Calculated properties

titanium dioxide (TiO2) (P4_2/mnm), rutile-type structure, in shear on (010) along [001], other stresses relaxed
functional: r2SCAN
remark: past the first instability in r2SCAN
energy increase ΔE relative to the unsheared crystal at 24.5% shear strain: 231.5 meV/atom
energy increase ΔE relative to the unsheared crystal at 28% shear strain: 295.1 meV/atom
energy increase ΔE relative to the unsheared crystal at 31.5% shear strain: 363.5 meV/atom
energy increase ΔE relative to the unsheared crystal at 33.4% shear strain: 402.6 meV/atom
energy increase ΔE relative to the unsheared crystal at 35% shear strain: 434.4 meV/atom
energy increase ΔE relative to the unsheared crystal at 36.8% shear strain: 469.7 meV/atom

clean W(110) surface, one impact of a neutral 5 eV F atom, incident along the normal, on a line that passes 0.87 Å from W at the top and 0.84 Å from W 2.1 Å below the top, slab at 0 K, depths below the host's highest atom, negative above it
functional: r2SCAN molecular dynamics
remark: one trajectory, not a mean
ΔE_pot(t = 1.1 fs): -1.97 eV
ΔE_pot(t = 8.3 fs): -3.30 eV
ΔE_pot(t = 15 fs): -4.29 eV
ΔE_pot(t = 22.4 fs): 2.43 eV
ΔE_pot(t = 23.7 fs): 2.14 eV
ΔE_pot(t = 32 fs): -4.42 eV

hydroxylated monoclinic HfO2(-111), with 2.3 terminal OH and 2.3 bridging OH per nm², band of the bend of OH bonded to two Hf (the lower in wavenumber of 2 such; one mode per cell) at the reacting site before the step OH* + MeSO3H → O3SMe* + H2O, 1.3 nm² cell
functional: r2SCAN+rVV10
remark: not checked against measurements
absolute IR intensity A per cell (E-field perpendicular to the surface): 35 km/mol

CF3 on Ir(100)
functional: RPBE//rev-vdW-DF2
remark: the same calculation in rev-vdW-DF2 missed its lab check
formation energy relative to HF(g), CH4(g) and H2(g): 2.83 eV

rutile tin dioxide, In–Sb defect pair (In_Sn–Sb_Sn), charge +1, spin 1/2, about Cs symmetry, nucleus: In with 6 O at 2.10 to 2.28 Å, part of the defect, 2.28 Å from the atom with the most spin
functional: r2SCAN on HSE06 geometries
remark: the isotropic part lacks core polarization
¹¹⁵In isotropic hyperfine constant: -53.2 MHz
¹¹⁵In dipolar hyperfine coupling T (A∥ = A_iso + 2T): -1.75 MHz

AlN(10-10) with 1 ML of OH on Al and 1 ML of H on N (1 ML = one per top-layer atom of that element), C atom (in C8H25HfN4; bonded to 3 H and N; one of 8 alike) of reacted Hf(NMe2)4 (split into C6H18HfN3 (on O) and C2H7N (with H from the slab, with no bond to the surface)), coverage 1.08 per nm²
functional: PBEsol ΔSCF on r2SCAN+rVV10 geometries
remark: not checked against measurements; the surface is metastable, as it has a lower form; other products may be lower
carbon 1s core-electron binding-energy shift relative to C bonded to 3 H and N in gaseous Hf(NMe2)4, averaged over 8 such atoms: -1.05 eV

wurtzite gallium nitride, technetium substitutional on gallium, charge +2, spin 1, about C3v symmetry, nucleus: Ga with 4 N at 1.94 to 1.95 Å, 5.24 Å from the atom with the most spin
functional: DD-PBE0 on HSE06 geometries
remark: the isotropic part lacks core polarization
⁶⁹Ga isotropic hyperfine coupling: -1.06 MHz
anisotropic part (A∥ − a_iso)/2 of the ⁶⁹Ga hyperfine interaction: 0.14 MHz

B1-phase Zn0.67Mg0.33O with La occupying 12.5% of the cation sites and 6.25% of the cation sites vacant for charge compensation, stress-free, one quasi-random Zn23Mg16La6O48 cell
functional: HSE06 on r2SCAN+rVV10 geometries
remark: the same calculation in r2SCAN+rVV10 missed its lab check
energy difference from the wurtzite phase, E − E_wurtzite: 93.8 meV per formula unit

amorphous In-Zn oxide (In:Zn = 1:5), Zn atom (bonded to 5 O at 1.96 to 2.23 Å), defect-free, quenched sample 6
functional: HSE06 on r2SCAN geometries
remark: such values missed their lab check; a learned potential made the glass; the sign means little, as η is near 1
QCC C_Q for Zn-67: -20.5 MHz

WN(0001)/w-Zn0.67Mg0.33O(0001)/WN(0001) junction in short circuit with N termination of both electrodes, 8 cation planes thick, ordered alloy with zigzag chains of the rarer cation, NiAs-type WN strained to fit the film, abrupt single-domain model
functional: r2SCAN+rVV10
remark: the same calculation in HSE06 missed its lab check; an electrode reconstructed; carriers spilled into the film in r2SCAN+rVV10, so barriers and fields reflect a pinned band edge, not the interface
electron barrier height for polarization directed away from the interface: 2.25 eV
n-type Schottky barrier with polarisation pointing towards the interface: 1.73 eV
depth of the valence-band maximum below the electrode Fermi level (P away from the interface): -0.09 eV
hole SBH at the interface on the head side of the polarization vector: 0.43 eV

diffusion of the O interstitial or interstitialcy along the Σ13 (510)[001] symmetric tilt grain boundary in rock-salt TiN
functional: PBEsol
remark: not checked against measurements
barrier height for diffusive migration along [001]: 1.08 eV
barrier height for diffusive migration along [1-50]: 4.92 eV
lowest-direction migration energy relative to bulk: 0.25 eV
migration barrier in the easiest direction minus the bulk's, plus the segregation energy: -5.62 eV

In2O3(111) (bixbyite, Ia-3, clean surface), etch step *OH + *OH → *O + H2O(g) (H2O forming from OH and a neighbouring OH; once the site has reacted with 2 HCl), 1.78 nm² cell
functional: rev-vdW-DF2//r2SCAN+rVV10
remark: not checked against measurements; the initial surface may have a lower form; the product is barely a minimum
backward barrier from the surface-bound products: 0.02 eV

RhSi (Pnma), randomly placed Rh atoms on Si sites, 12.0 per 100 lattice sites, or 24% of the Si sites
functional: r2SCAN on PBEsol geometries
remark: the lattice partly rebuilt itself on relaxing; a cell changed shape, which a film might not allow; not fully relaxed
electronic density of states at the Fermi energy, N(EF): 0.55 states/(eV atom)

beta-gallium oxide, Ca–Fe defect pair (Ca_Ga–Fe_Ga), charge +1, spin 3/2, on the Ga site with 6 O at a mean 2.00 Å and the Ga site with 6 O at a mean 2.00 Å, about C1 symmetry, nucleus: O with 1 Fe at 1.74 Å, 1 Ga at 1.92 Å and 1 Ca at 2.28 Å, 1.74 Å from the atom with the most spin
functional: DD-PBE0 on HSE06 geometries
remark: the ground state is unsure
Fermi contact hyperfine coupling a_iso of ¹⁷O: -11.8 MHz
anisotropic ¹⁷O hyperfine coupling constant b (A∥ = a + 2b): 10.4 MHz
quadrupolar coupling constant χ of oxygen-17: -7.12 MHz
integrated spin magnetization in the atom's Voronoi volume: 0.197 electrons

pre-reactive complex for the oxidative addition reaction Pt(CH3)2 + HBr → PtH(CH3)2Br in the gas phase, singlet
functional: PBE0-D3(BJ)//ωB97X-D3(BJ)
remark: not checked against measurements
enthalpy change from the free reactants at 298 K: -41.0 kJ/mol

AlF3_ads → AlF2_ads + F_ads on aluminum-terminated NiAl(100)
functional: harmonic transition-state theory on r2SCAN+rVV10//rev-vdW-DF2
remark: the same calculation in rev-vdW-DF2 missed its lab check on barriers
log10(kf/s⁻¹) at 200 °C: 6.8
log10(kf/s⁻¹) at 300 °C: 7.9
log10(kf/s⁻¹) at 400 °C: 8.7
300 °C reverse rate constant per site at unit coverages, log10(k/s⁻¹): 9.0
log10 of the reactive sticking probability at 300 °C: 0.0

interstitial H near the pseudomorphic In0.5Ga0.5P/GaAs(001) interface, 5.3 Å into the In0.5Ga0.5P from interface 1, bonded to 1 P at charge +1, bonded to 1 Ga at charge -1, Fermi level at the VBM of GaAs, against H2 molecules
functional: HISS
remark: one site in one model; its depth differs with its charge; not checked against measurements
ΔHf (q = +1): 0.45 eV
ΔHf (q = -1): 2.60 eV

gas-phase proton-transfer reaction HfHI3 + H2 → HfH2I2 + HI
functional: collision-limit rate theory on PBE0-D3(BJ)//ωB97X-D3(BJ)
remark: the same calculation in ωB97M-V missed its lab check on rates; no saddle was found, and the real rate may be far lower
base-10 logarithm of an upper limit to the limiting high-pressure rate constant k∞ in cm³ molecule⁻¹ s⁻¹ at 100 °C: -33.9
base-10 logarithm of an upper limit to the limiting high-pressure rate constant k∞ in cm³ molecule⁻¹ s⁻¹ at 200 °C: -28.3
base-10 logarithm of an upper limit to the limiting high-pressure rate constant k∞ in cm³ molecule⁻¹ s⁻¹ at 300 °C: -24.6
base-10 logarithm of an upper limit to the limiting high-pressure rate constant k∞ in cm³ molecule⁻¹ s⁻¹ at 400 °C: -22.0

non-crystalline In–Ga–Zn oxide with [In]:[Ga]:[Zn] = 10:1:1, O atom (bonded to 3 In and 1 Zn; 3.23 Å from the defect) at an O vacancy holding one H (charge -1; as H on metal; the missing O was bonded to 4 In; nearest metals In at 2.0 Å, In at 2.5 Å, In at 2.5 Å, Ga at 2.7 Å and In at 3.2 Å)
functional: r2SCAN
remark: not checked against measurements; a learned potential made the glass; it may ionize in a larger cell; metals trap two of the electrons, and in HSE06 such forms are almost never as stable as charge +1; includes a lasting rearrangement of the glass; without the cell's charged background, about 0.2 eV higher per unit of positive charge; with the core hole its sign may differ
O 1s binding energy shift in the initial-state approximation, relative to the O mean in the pristine film: 0.06 eV
initial-state O 1s core-level binding energy shift relative to the same atom in the defect-free structure: 0.09 eV

CCHCH2CCCHCHC* dissociation into CCH2CHC* and CCHCHC* on O-precovered Rh(211) (5.6 O/nm²), 1.07 nm² cell
functional: r2SCAN+rVV10//rev-vdW-DF2
remark: not checked against measurements; the surface itself rearranges; the layer rearranges into a higher form than its reference, and a lower one may exist; the search may have missed a lower arrangement of the layer; the slab's lower magnetic state isn't used
reaction energy for separately adsorbed reactants and products: -0.17 eV

ZB Al0.75Sc0.25N:Hf,C (2.08% of cations replaced by Hf, 2.08% of anions by C), stress-free, one quasi-random Al35Sc12HfCN47 cell
functional: LDA
remark: not checked against measurements
unit-cell parameter a: 4.473 angstrom

amorphous Ga-Zn oxide (Ga:Zn = 1:1), O atom (bonded to 2 Ga and 2 Zn; 3.87 Å from the defect) at an O vacancy holding two H (charge +2; as one H on metal and a hydroxyl; the missing O was bonded to 2 Ga and 1 Zn; nearest metals Ga at 1.7 Å, Ga at 1.9 Å, Zn at 2.3 Å, Zn at 2.7 Å and Ga at 3.4 Å)
functional: r2SCAN
remark: such values missed their lab check; a learned potential made the glass
¹⁷O C_Q: 2.72 MHz
asymmetry parameter η of the electric field gradient tensor: 0.44

gas-phase Br/N(CH3)2 exchange between TaBr5 and Al(N(CH3)2)3 yielding Ta(N(CH3)2)Br4 and Al(N(CH3)2)2Br
functional: PBE0-D3(BJ)//ωB97X-D3(BJ)
remark: not checked against measurements
reaction enthalpy ΔHr (298 K): -81.8 kJ/mol

amorphous Al2O3 with 7.2 OH groups/nm², Si atom (bonded to 3 O and C) of intact adsorbed SiPh(OMe)3, coverage 0.45 per nm²
functional: r2SCAN on r2SCAN+rVV10 geometries
remark: one small patch, and a learned potential made the glass; the surface is metastable, as it has a lower form
Q_Bader of Si (ground state): 3.09 e
QTAIM charge of Si in the presence of the core hole, including the hole's charge: 2.93 e
ΔN_Bader of the adsorbate (core-hole state minus ground state, overestimates charge transfer): 0.09